First-principles data

AlPSiS (P3m1); rev-vdW-DF2; harmonic average of the effective mass of holes over crystal directions 0.470 m_e; VRH shear modulus G 23.04 GPa; VRH-averaged elastic modulus E 57.27 GPa; single-crystal elastic constant C11 137.8 GPa; single-crystal elastic constant C12 30.01 GPa